First-principles data

The reaction Hf(NMe2)4 → C8H23HfN4* + H* (by C-H scission; Hf(NMe2)4 = tetrakis(dimethylamido)hafnium) at a full inhibitor layer of (dimethylamino)trimethylsilane (bound by SiMe3(NMe2) → SiC5H14N* + ½ H2; 2.2 per nm²), less one molecule per cell, on bare Ru(10-10) (0.92 nm² cell) was studied in rev-vdW-DF2//r2SCAN+rVV10 (remark: not checked against measurements; crowded by its periodic images; its electronic state is in doubt; r2SCAN+rVV10's magnetism here may be an artefact), where its E_TS − E_IS, with the adsorbed state as initial state (IS) equals 0.47 eV.

Within optB88-vdW//r2SCAN+rVV10, the reaction O-H* + Ru(C6H6)(chd) → O-Ru(chd)(C6H6·H)* (Ru(C6H6)(chd) = (benzene)(1,3-cyclohexadiene)ruthenium) on hydroxylated (-111) surface of monoclinic ZrO2, with 4.5 bridging OH groups per nm² (surface cell area 1.33 nm²) (remark: not checked against measurements) is found to have a reaction energy from the separated reactants to the adsorbed products, with the surface annealed of -0.03 eV.

Tricarbonyl(trimethylenemethane)ruthenium adsorbed on a full inhibitor layer of aniline (bound by aniline → C6H6N* + ½ H2; 2.7 per nm²), less one molecule per cell, on bare W(110) (1.48 nm² cell) was studied in rev-vdW-DF2//r2SCAN+rVV10 (remark: not checked against measurements), where its energy of molecular adsorption, with negative values meaning bound equals -2.69 eV.

The reaction C6H13S* → C6H13* + S* at a full inhibitor layer of hexanethiol (bound by HexSH → C6H13S* + ½ H2; 5.9 per nm²) on bare Mo(110) slab (surface cell area 1.54 nm²) was studied in optB88-vdW//r2SCAN+rVV10 (remark: r2SCAN+rVV10 missed its lab check on layers' densities and losses), where its activation energy (E_act) equals 0.67 eV.

Within transition-state theory on rev-vdW-DF2//r2SCAN+rVV10, (1-ethyl-1,4-cyclohexadiene)(ethylbenzene)ruthenium adsorbed on a full inhibitor layer of 3-hexyne (bound by hexyne → C6H9* + ½ H2; 2.7 per nm²), less one molecule per cell, on bare Cu(111) slab (1.48 nm² supercell, gas pressure 10 Pa) (remark: not checked against measurements; with estimated vibrations) is found to have a log10 θ_mol,eq (fractional, non-reactive) at 250 °C of -7.2.

The reaction N-H* + HfCl4 → N-HfCl3* + HCl at a full inhibitor layer of butanethiol (bound by BuSH + NH2* → C4H9S* + NH3; 3.8 per nm²), less one molecule per cell, on aminated monoclinic HfO2(001), with 3.8 bridging NH2 and 3.8 bridging OH per nm² (1.06 nm² cell, gas at 10 Pa) was studied in transition-state theory on r2SCAN+rVV10 (remark: not checked against measurements; an unconfirmed saddle; the slab has a lower form; with estimated vibrations), where its log10 of the prefactor of the reaction from the adsorbed state in s⁻¹ at 250 °C equals 13.1 and its log10 of the forward rate constant from the adsorbed state (s⁻¹) at 250 °C equals -8.4.

Within transition-state theory on rev-vdW-DF2//r2SCAN+rVV10, the reaction Ru(EtCp)2 → Ru(EtCp)* + EtCp* (Ru(EtCp)2 = bis(ethylcyclopentadienyl)ruthenium) at a full inhibitor layer of (dimethylamino)trimethylsilane (bound by SiMe3(NMe2) → SiC5H14N* + ½ H2; 1.9 per nm²), less one molecule per cell, on bare Ir(111) slab (1.59 nm² supercell, gas pressure 10 Pa) (remark: not checked against measurements; from a constrained structure, not a true saddle; the product can fall back, so it assumes a further step that takes 1 s; with estimated vibrations) is found to have a log₁₀ of the net reaction rate per surface site (s⁻¹) at 150 °C, side reactions ignored of 3.0, a log₁₀ of the net reaction rate per surface site (s⁻¹) at 250 °C, side reactions ignored of -0.4 and a log₁₀ of the net reaction rate per surface site (s⁻¹) at 350 °C, side reactions ignored of -2.6.

The reaction Ru(C5H5)(CO)2* + H2 → RuH(C5H5)(CO)2* + H* (with that H on an atom that held the fragment, and then RuC7H6O2 leaves to the gas) on amorphous Ta2O5 with 4.7 OH/nm² after CpRu(CO)2Et reacts as O-H* + RuCpEt(CO)2 → O-Ru(C5H5)(CO)2* + C2H6 (surface cell area 1.27 nm²) was studied in optB88-vdW//r2SCAN+rVV10 (remark: not checked against measurements; one patch of a glass that a learned potential made; the slab has a lower form), where its E_TS − E_IS, with the adsorbed state as initial state (IS) equals 1.27 eV, its ΔE‡ relative to the separated reactants equals 1.17 eV, its reaction energy to the adsorbed products, relative to the separated reactants equals -0.38 eV, its ΔE, separated reactants → separated products equals 0.76 eV and its energy of desorption of the volatile product equals 1.14 eV.

Bis(cyclopentadienyl)ruthenium adsorbed on native-oxide model for ruthenium consisting of a disordered RuO2 layer on Ru(0001) with 3.8 OH per square nanometre (surface cell area 1.57 nm²) was studied in transition-state theory on optB88-vdW//r2SCAN+rVV10 (remark: not checked against measurements; its electronic state is in doubt; one patch of a glass that a learned potential made), where its Arrhenius activation energy E_a,des for desorption of the intact molecule, T = 250 °C equals 1.00 eV, its 150 °C rate constant for desorption as the intact molecule, as log10(k/s⁻¹) equals 4.7, its 250 °C rate constant for desorption as the intact molecule, as log10(k/s⁻¹) equals 7.0, its 350 °C rate constant for desorption as the intact molecule, as log10(k/s⁻¹) equals 8.6 and its 450 °C rate constant for desorption as the intact molecule, as log10(k/s⁻¹) equals 9.6.

The reaction Ru(cymene)(chd·H)* + H2 → Ru(chd·H)(H2)* + cymene (with the co-reactant's H-H bond parted) on amorphous Si3N4 with 4.3 NH2 and 4.3 NH per nm², carrying the product of N-H* + Ru(cymene)(chd) → N-Ru(cymene)(chd·H)* (1.16 nm² supercell, gas pressure 10 Pa) was studied in transition-state theory on ωB97M-V//r2SCAN+rVV10 (remark: not checked against measurements; a lower path may exist; crowded by its periodic images; its edge-sharing tetrahedra may be unusually reactive; one patch of a glass that a learned potential made; the reference surface relaxed to a lower form; the saddle covers only part of the step; the slab has a lower form; the surface rearranged as it relaxed; with estimated vibrations), where its Arrhenius activation energy E_a with the adsorbed state as initial state, T = 250 °C equals 0.83 eV, its log10 of the forward rate constant from the adsorbed state (s⁻¹) at 250 °C equals 3.5, its log10 of the backward rate constant (s⁻¹) at 250 °C equals 2.3 and its log10 of the reaction probability at 250 °C equals -9.9.

The reaction O-H* + Mo(C6H6)2 → O-Mo(C6H6)(C6H6·H)* on OH-covered wurtzite CoO(0001) (5.7 bridging OH/nm²) as a model for the native oxide on Co (1.40 nm² supercell, gas pressure 10 Pa) was studied in transition-state theory on r2SCAN+rVV10 (remark: this method missed its lab check on sticking probabilities; a lower path may exist; with estimated vibrations), where its log10 of the prefactor of the reaction from the adsorbed state in s⁻¹ at 250 °C equals 12.9 and its log10 of the forward rate constant from the adsorbed state (s⁻¹) at 250 °C equals -2.1.

The reaction Hf(NMe2)4 → Hf(NMe2)3* + NMe2* (Hf(NMe2)4 = tetrakis(dimethylamido)hafnium) at a full inhibitor layer of butylphosphonic acid (bound by BuPO3H2 + OH* → PC4H10O3* + H2O; 3.4 per nm²), less one molecule per cell, on amorphous MoO3 surface bearing 4.1 OH groups per square nanometer, a model of the native oxide on Mo metal (surface cell area 1.46 nm²) was studied in optB88-vdW//r2SCAN+rVV10 (remark: not checked against measurements; a structure isn't fully relaxed; one patch of a glass that a learned potential made; other bonds change too; the reference layer relaxed to a lower form), where its reaction energy to the adsorbed products, relative to the separated reactants equals -2.57 eV.